First-principles data

Within r²SCAN, the F-Hf pair (F_O–Hf_Si) in α-quartz silicon(IV) oxide [P3_221] (in the q = -1 charge state) is found to have a Bader atomic charge at a single Si site (distance to defect centre: 2.3 Å) of 1.96 e, a Bader atomic charge at a single O site (distance to defect centre: 2.3 Å) of -1.45 e, a Bader atomic charge at a single O site (distance to defect centre: 2.4 Å) of -1.45 e, a Bader atomic charge at a single O site (distance to defect centre: 2.8 Å) of -1.49 e, a Bader atomic charge at a single O site (distance to defect centre: 3.1 Å) of -1.63 e and a Bader atomic charge at a single O site (distance to defect centre: 3.2 Å) of -1.61 e.